First-principles data

## bare W(110), surface W atom (bonded to 10 W, and to 2 C and W of the adsorbate; level with the adsorbate-free surface's top heavy atom) beside the adsorbed product of the step W(CO)5* → W(CO)4* + CO* (earlier: W(CO)6 dissociates at its bond to CO), coverage 0.88 per nm²
r2SCAN on r2SCAN+rVV10 geometries results
remark: the product may have lower forms
Bader atomic charge q(W) in the electronic ground state: 0.49 e
Bader charge on W in the core-hole state, including the charge of the hole: -0.11 e